Calculated properties

When the etch step (*Si)(*SiH)SiF2 + HF(g) + H2O(g) → (*Si)SiF3 + *SiH2 + H2O(g) (HF breaking the Si-Si chain bond, with H2O as the proton's relay; once the site has reacted with 1 HF) on hydrogen-terminated silicon (110) with one Si-H bond per top-layer atom (1.25 nm² supercell) is calculated with transition-state theory on HSE06-D3(BJ)//r²SCAN+rVV10 with a CCSD(T) cluster correction (remark: r2SCAN+rVV10 missed its lab check on barriers; a lower path may exist), the log₁₀[k(25 °C)/s⁻¹] for reaction from the adsorbed complex is -15.4, the log₁₀[k(250 °C)/s⁻¹] for reaction from the adsorbed complex is -4.2 and the log₁₀[k(600 °C)/s⁻¹] for reaction from the adsorbed complex is 1.8.
When the aqueous conversion of [Ru(C7H4O3)(H2O)4]⁺ (octahedral, doublet, ligand bound by 1 carboxyl O and 1 phenolic O) to [Ru(C7H5O3)(OH)(H2O)4]⁺ (octahedral, doublet, ligand bound by 1 carboxyl O, protonated at phenolic O) (balanced by liquid water; ligand, in any protonation state: salicylate) is calculated with LC-ωPBE-D3(BJ)/SMD//B3LYP-D4 with no outer waters (remark: not checked against measurements), the standard-state Gibbs free energy change (25 °C) is 14.9 kJ mol⁻¹.